Simulation summary

Within HSEsol, a substitutional bismuth impurity at the selenium site (site 2 of 3) in HfPt₂S₃Se₃ [P3m1] (1 out of 12) (remark: doubtful) is found to have a total magnetic moment per cell of 0.002 μB and a largest local magnetic moment (spin contribution) of 0.002 μB. A substitutional zinc impurity at the copper site in CoCuAl [F-43m] (1 out of 8) was studied in PBEsol (remark: doubtful), where its total magnetic moment per cell equals 0.546 μB and its largest local magnetic moment (spin contribution) equals 0.404 μB. Within r²SCAN+rVV10, a substitutional iron impurity at the platinum site (next to 3 S and 3 Se) in a sheet of VPt₃S₄Se₄ (1 out of 9) is found to have a total magnetic moment per cell of 5.003 μB and a largest local magnetic moment (spin contribution) of 2.121 μB. Within PBEsol, a substitutional germanium impurity at the oxygen site in Ca₄IrO₆ [R-3c] (1 out of 24) is found to have a total magnetic moment per cell of 2 μB and a largest local magnetic moment (spin contribution) of 0.389 μB. A substitutional phosphorus impurity at the oxygen site in Sr₃SiO [Pnma] (25% P-doped) was studied in LDA (remark: doubtful), where its total magnetic moment per cell equals 0.001 μB and its largest local magnetic moment (spin contribution) equals 0.000 μB. Within PBEsol, a substitutional oxygen impurity at the bromine site (site 2 of 2) in RbK₂SbBr₆ [R3] (1 out of 18) is found to have a total magnetic moment per cell of 1 μB and a largest local magnetic moment (spin contribution) of 0.183 μB. A substitutional vanadium impurity at the calcium site in scheelite CaWO₄ (1 out of 8) was studied in WC, where its total magnetic moment per cell equals 3 μB and its largest local magnetic moment (spin contribution) equals 2.670 μB. Within r²SCAN+D3(BJ)-ATM, a substitutional bismuth impurity at the silver site in chalcopyrite AgGaS₂ [I-42d] (25% Bi-doped) (remark: doubtful: the moment doesn't fit the electron count, so bands are partly filled on this k-mesh) is found to have a total magnetic moment per cell of 0.896 μB and a largest local magnetic moment (spin contribution) of 0.298 μB. A substitutional gold impurity at the magnesium site in Mg₂GaSbN₄ [Pmn2₁] (1 out of 8) was studied in optB88-vdW, where its total magnetic moment per cell equals 0.999 μB and its largest local magnetic moment (spin contribution) equals 0.292 μB. A substitutional zirconium impurity at the vanadium site in CsVN₂ [Fd-3m] (1 out of 8) was studied in PBEsol+U (remark: doubtful), where its total magnetic moment per cell equals 0.185 μB and its largest local magnetic moment (spin contribution) equals 0.013 μB. Within r²SCAN+D3(BJ), a substitutional scandium impurity at the zirconium site in ZrRuI₆ [P31m] (1 out of 6) is found to have a total magnetic moment per cell of 1 μB and a largest local magnetic moment (spin contribution) of 0.265 μB. A neutral calcium-site vacancy in double perovskite CaHe₂ZrF₆ (40-atom simulation cell) was studied in r²SCAN+D3(BJ)-ATM, where its total magnetic moment per cell equals 2 μB.